First-principles data

Crystal & Space group & Functional & Remark & Result \\
\hline
CaCr2S4 & Pnma & DFT-r2SCAN & - & E_f -1.5 eV/atom \\
hexagonal Ga₂Ge₇ & No. 187 & DFT-r2SCAN & - & E_f 0.0 eV/atom \\
monoclinic BaMnN₃Ta & No. 14 & DFT-r2SCAN & - & density 7.03 g/cm³; ΔE vs. competing phases -9 meV/atom; cohesion energy 5.72 eV/atom \\
monoclinic CuO₅Sc₃ & No. 11 & DFT-r2SCAN & - & theoretical band gap Eg 2.5 eV \\
triclinic Fe₃O₁₂Si₄ & No. 1 & r2SCAN+U+rVV10 & - & E_f -2.5 eV/atom \\
triclinic CrFe₃Mo₂O₁₂ & No. 2 & r2SCAN+U & - & modulus of elasticity in shear 57 GPa; Young's modulus of elasticity 148 GPa \\
rhombohedral Si₃Sn & No. 166 & DFT-r2SCAN & - & magnetization M 0.0 μB per atom \\
monoclinic Cu₂Hg₂Se₅Sn & No. 5 & r2SCAN+rVV10 & - & cell volume per atom 25 A^3/atom \\
rhombohedral Mg₅Nb₃O₁₂ & No. 161 & DFT-PBEsol & - & modulus of elasticity in shear 79 GPa; Young's modulus of elasticity 202 GPa \\
tetragonal Fe₂MnPd & No. 123 & DFT-r2SCAN & - & E_f -0.2 eV/atom \\
NbV2Pd9 & I4/mmm & DFT-r2SCAN & - & cell volume per atom 15 A^3/atom \\
orthorhombic Al₂B₄CoCr₄ & No. 71 & DFT-r2SCAN & the magnetic order is undecided & maximum local moment m_max 0.63 μ_B; saturation magnetic polarisation Js 0.00 T; magnitude of the spin polarisation P at the Fermi energy 0.00 %; ferromagnetic stabilization energy relative to the lowest competing magnetic order -2.8 meV per magnetic atom \\